| compound | system | method | remark | ²⁷Al isotropic hyperfine coupling constant [MHz] | ²⁷Al dipolar hyperfine coupling b (A_∥ = a_iso + 2b) [MHz] |
|---|---|---|---|---|---|
| w-aluminum nitride | W dopant on an Al site, charge +2, spin 1/2, about Cs symmetry, nucleus: Al with 4 N at 1.87 to 1.96 Å, 3.23 Å from the atom with the most spin | PBEsol on HSE06 geometries | the isotropic part lacks core polarization | 29.4 | 3.14 |